According to r2SCAN, Ge on Ga's site next to a vacancy of Ga in wurtzite GaN (space group P63mc) (in its lowest form at each charge) (remark: not checked against measurements) has a relaxation volume (charge -1, Fermi level at the valence band top) of 0.7 Å³, a relaxation volume (charge -1, Fermi level at the conduction band bottom) of -5.0 Å³, a slope of the formation energy with tensile biaxial strain in the (001) plane (charge -1, Fermi level at the valence band top) of -29 meV/%, a slope of the formation energy with tensile strain under uniaxial stress along [100] (charge -1, Fermi level at the valence band top, minimum over orientations) of -14 meV/% and a slope of the formation energy with tensile strain under uniaxial stress along [100] (charge -1, Fermi level at the valence band top, maximum over orientations) of -8 meV/%.

According to HSE06 on r2SCAN geometries, an O atom (bonded to 2 Ga and 1 Zn; 2.83 Å from the defect) at interstitial H (charge -1; as a hydroxyl; nearest metals Zn at 2.4 Å, Zn at 2.4 Å, Ga at 2.7 Å, In at 3.0 Å and Zn at 3.4 Å) in low-density amorphous InGaZnO₄ (5.24 g/cm³) (remark: such values missed their lab check; a learned potential made the glass; metals trap two of the electrons, and in HSE06 such forms are almost never as stable as charge +1; includes a lasting rearrangement of the glass) has a quadrupole coupling C_Q of ¹⁷O of 5.40 MHz.

According to r2SCAN+rVV10//rev-vdW-DF2, NiCp adsorbed on Al/Ni-terminated NiAl(110) precovered with 12.8 Al per nm² (0.94 nm² cell) (remark: the same calculation in rev-vdW-DF2 missed its lab check on clean surfaces) has a formation energy (against Ni(s), CH4(g) and H2(g)) of 4.79 eV and a change in adsorption energy from the clean surface (positive if weaker) of -0.83 eV.

According to rev-vdW-DF2//r2SCAN+rVV10, NH adsorbed on the α-cristobalite SiO₂ (101) surface with 2.4 OSiMe3 nm⁻² and 2.4 OH nm⁻² (coverage 0.61 per nm², reacted: CH4N (with CH3 from the surface, on Si)) (remark: not checked against measurements; one of several forms of this termination; other products may be lower) has a reactive adsorption energy from the gas (negative if exothermic) of -4.65 eV.

According to RPBE + defect scattering theory, a missing rhodium atom (VRh) in rhodium aluminide (space group Pm-3m) (remark: not checked against measurements; may not be converged with the cell's size) has a residual resistivity in the dilute limit of 4.85 μΩ cm per at.%.

At the rev-vdW-DF2 level, a pseudomorphic Mo overlayer on Ti(0001) (remark: the same calculation in r2SCAN+rVV10 missed its lab check on wetting; the slab's magnetism may be an artefact) shows an energy per atom to add monolayer 1 from the unstrained bulk metal (negative if it wets) of 0.43 eV, an energy per atom to add monolayer 2 from the unstrained bulk metal of 0.22 eV, an energy per atom to add monolayer 3 from the unstrained bulk metal of 0.35 eV, a change in surface energy from the first monolayer, against the bulk metal of 0.94 J/m², a binding energy per atom of the first monolayer against free atoms (positive if bound) of 6.33 eV and an energy per atom to bury the first monolayer under the substrate's top layer of -0.45 eV.

According to r2SCAN on r2SCAN+rVV10 geometries, a C atom (bonded to 2 H, C and S) of intact adsorbed EtSH on Ru(0001), with a quarter layer of O in hcp hollows (2×2) (coverage 0.99 per nm²) has a Bader charge of C (ground state) of -0.08 e, a Bader charge of C (with the core hole, counting its charge) of -1.09 e and an adsorbate's gain of Bader electrons with the core hole (which overstates the charge transfer) of 0.56.

According to PBEsol, wurtzite-structure AlN with 16.7% of its cation sites occupied by Lu ((0001) film at -2% biaxial strain, one quasi-random Al40Lu8N48 cell) (remark: the same calculation in r2SCAN+rVV10 missed its lab check) has an electromechanical coupling kt² of 6.2 %.

At the B2GP-PLYP-D3(BJ)//ωB97X-D3(BJ) level, the gas-phase dissociative electron attachment e⁻ + MoO2ClI → MoO2I⁻ + Cl (remark: not checked against measurements) shows a thermochemical threshold energy at 0 K of 1.94 eV.

At the HSE06 (partly with r2SCAN force constants) + T-matrix and Boltzmann transport level, Cd on C's site in C (space group Fd-3m) (charge -2, no free-carrier scattering) (remark: the same calculation in r2SCAN missed its lab check on dopants that give free carriers; from a small supercell, whose images affect the defect strongly) shows a lattice thermal conductivity at 300 K (1e17 defects/cm³) of 2580 W/(m K), a lattice thermal conductivity at 300 K (1e18 defects/cm³) of 2380 W/(m K), a lattice thermal conductivity at 300 K (1e19 defects/cm³) of 1590 W/(m K) and a lattice thermal conductivity at 300 K (1e20 defects/cm³) of 506 W/(m K).

At the HISS level, O vacancy in the vicinity of the a-InGa₃Zn₂O₈/a-HfO₂ interface (2.0 Å into the amorphous HfO2 from interface 2, at a site bonded to 3 Hf) (remark: one site in one model; one charge is only metastable; not converged with the cell's size; a charge may be bound only by the small cell; a lower structure may be missing; the same calculation in HSE06 missed its lab check) shows a transition level above valence band of amorphous InGa3Zn2O8 (+2/0) of 4.51 eV.

According to RPBE on rescaled r2SCAN geometries, an isolated 1.04 nm thick (100) slab of ruthenium monoaluminide (space group Pm-3m) (7 atomic layers, both faces Al-terminated, with 5.6 N atoms/nm² adsorbed in an ordered layer on the top face) (remark: not checked against measurements) has an adsorption energy per N atom (against ½ N2, negative if bound, without zero-point energy) of 0.30 eV.

At the r2SCAN-D4//ωB97X-D3(BJ) level, the gas-phase dissociative ionization e⁻ + EtNH2 → NHEt⁺ (rearranged) + H + 2 e⁻ (parent molecule: ethylamine) shows a thermochemical threshold energy at 0 K of 9.43 eV.

According to r2SCAN molecular dynamics, the silicon recoil atom in ordered Si₀.₅Ge₀.₅ (space group F-43m) (bonded to 4 Ge, 144-atom cell at 0 K, kicked along [0.27 -0.77 1], 48° from pointing at a bonded neighbour, on a line that passes 1.0 Å from the Si atom 3.8 Å ahead, one trajectory after a recoil of 11.9 eV) has a kinetic energy of the struck atom (at 416.84 fs) of 0.13 eV.

According to LDA, charge-compensated Y/Sc co-doped polar orthorhombic ZrO₂ (Pca2_1) with Y on 3.12% and Sc on 3.12% of cation sites and vacancies on 1.56% of O sites (stress-free, one quasi-random Zr30YScO63 cell) (remark: not checked against measurements) has a mean optical permittivity of 5.41.

According to r2SCAN on HSE06 geometries, the boron-nitrogen pair (BSi–NSi) in diamond cubic elemental silicon (charge -1, spin 1/2, about C3v symmetry, nucleus: Si with 4 Si at 2.36 Å, 5.59 Å from the atom with the most spin, mean of 3 alike) (remark: sensitive to the k-mesh) has a net spin on the atom (in its Voronoi cell) of 0.017 electrons.

According to rev-vdW-DF2//r2SCAN+rVV10, the etch step *Hf + *OH + HF(g) + NH3(g) → *Hf-F + H2O(g) + NH3(g) (HF turning OH into H2O, with NH3 as the proton's relay) on aminated monoclinic HfO₂(001) surface carrying 3.8 μ-NH₂ and 3.8 μ-OH groups per nm² (1.06 nm² cell) (remark: not checked against measurements; other bonds change too; the barrier may be largely the molecule's release from another site; the surface is metastable, as it has a lower form) has a reverse barrier (from the adsorbed products) of 0.49 eV and an overall barrier (largest rise from any state to a later one, desorption included) of 1.33 eV.

According to RPBE//rev-vdW-DF2, the decomposition of surface-bound CH₃C(O)CHC(O)CH₂O to surface-bound CH₃C(O)CHC(CH₂)O and oxygen adatom on Cu(111) (remark: not checked against measurements) has a reaction energy (each species adsorbed separately) of 0.33 eV.

According to PBE0-D3(BJ)//ωB97X-D3(BJ), gas-phase ligand exchange between MoOCl₄ and AlI₃ to form MoOCl₃I and AlClI₂ (remark: not checked against measurements; the saddle lies below the separated products; part of the path wasn't followed, so the barrier may be higher) has a transition-state enthalpy at 298 K (relative to the separated reactants, singlet path) of -45.4 kJ/mol.

At the r2SCAN level, monoclinic HfO₂, space group P21/c, with Gd on 6.25% and Ta on 6.25% of cation sites (stress-free, one quasi-random Hf28Gd2Ta2O64 cell) shows a mean static permittivity (at fixed strain) of 18.5, a lowest principal static permittivity (at fixed strain) of 15.1, a middle principal static permittivity (at fixed strain) of 19.3 and a highest principal static permittivity (at fixed strain) of 21.1.

According to HSE06 on r2SCAN+rVV10 geometries, a free-standing (110) film of 8 cation layers cut from polar orthorhombic (Pca21) Hf0.5Zr0.5O2 (polar axis c, Hf and Zr in alternate planes, in-plane lattice relaxed, with areas as cut, bare) (remark: not checked against measurements; the k-mesh can miss a band edge) has an ionisation energy (mean of both faces) of 6.62 eV, an electron affinity (mean of both faces) of 1.46 eV and a calculated band gap (counting any surface states) of 5.15 eV.

At the rev-vdW-DF2 level, SiCl₃N(C(CH₃)(NCH(CH₃)₂))(CH(CH₃)₂)* → iPr-amd* + SiCl₃* on the Si-terminated NiSi₂(111) surface (iPr-amd: N,N'-diisopropylacetamidinate) (remark: this method missed its lab check; the saddle is mainly another motion than the bond's breaking) shows an energy of the transition state relative to the gas-phase reactant of 0.40 eV.

According to LDA, wurtzite-structure AlN with 41.7% of its cation sites occupied by Sc ((0001) film at 0% biaxial strain, one quasi-random Al28Sc20N48 cell, uniform polarization reversal through the layered hexagonal structure) (remark: the same calculation in r2SCAN+rVV10 missed its lab check; real films switch at far lower fields) has an intrinsic coercive field from the path's steepest slope (forward) of 12.2 MV/cm and an intrinsic coercive field from the path's steepest slope (backward) of 12.4 MV/cm.

At the HSE06 on r2SCAN geometries level, an O atom (bonded to 4 In; to 3 In without the defect; 3.87 Å from the defect) at an O vacancy (charge +2; the missing O was bonded to 2 In and 1 Zn; nearest metals In at 2.1 Å, Zn at 2.2 Å, In at 2.6 Å, In at 3.3 Å and In at 3.4 Å) in amorphous In-Ga-Zn oxide (In:Ga:Zn = 10:1:1) (remark: such values missed their lab check; a learned potential made the glass) shows a quadrupole coupling C_Q of ¹⁷O of 4.09 MHz.

At the B2GP-PLYP-D3(BJ)//ωB97X-D3(BJ) level, the gas-phase dissociative electron attachment e⁻ + Ni(EtCp) → Ni + EtCp⁻ (remark: not checked against measurements) shows a thermochemical threshold energy at 0 K of 1.05 eV.

According to optB88-vdW//rev-vdW-DF2, CH₂CCHCCH* + O* → CHCCHCCH* + OH* on Mo(110) (remark: the same calculation in rev-vdW-DF2 missed its lab check) has an activation barrier from the separately adsorbed reactants of 1.39 eV.

At the PBEsol level, one adsorbed Ir atom at a B-type step (triangular microfacet) of Ir(111) with an alternating Ir–Mn step edge (remark: the same calculation in r2SCAN+rVV10 missed its lab check on metal adatoms; the added element's arrangement is assumed; one such structure, met by chance) shows an adsorption energy from the free atom, once it has entered or rearranged the surface of -8.056 eV.

According to r2SCAN on HSE06 geometries, copper on the silicon site (CuSi) in disilicon dinitride oxide (space group Cmc2₁) (charge +1, spin 2, about C1 symmetry, nucleus: N with 2 Si at 1.76 Å and 1 Cu at 1.85 Å, 1.85 Å from the atom with the most spin) has a quadrupole coupling eQVzz/h of ¹⁴N of 2.32 MHz and a net spin on the atom (in its Voronoi cell) of 0.754 electrons.

At the PBEsol + SOC + Landauer transport level, the (2 3 1) fault in CsCl-type IrAl whose displacement vector moved from the antiphase value 1/2[1 -1 1] to roughly [0.28 -0.32 0.39] (remark: the same calculation in r2SCAN missed its lab check on pure metals' clean boundaries; it slid to another displacement vector as it relaxed) shows a specific resistance of 7.25 fΩ m², a mean electron reflection probability of 69.1 % and a Landauer conductance per area of 0.09533 ×10¹⁵ S/m².

At the rev-vdW-DF2 level, B20 PdAl shows an energy of a Pm-3m structure above this one of 0.043 eV/atom and an energy of a R-3 structure above this one of 0.009 eV/atom.

According to HSE06, Ba₇Al₄Ge₉ (space group Fmm2) (r2SCAN structure, axes c < a < b) has a mean Fermi velocity of 3.33 ×10⁵ m/s.

At the r2SCAN level, the Σ33 (714)[11-2] symmetric tilt grain boundary in fcc Rh shows a radius of the largest interstitial hole, to the nearest nucleus of 2.25 Å.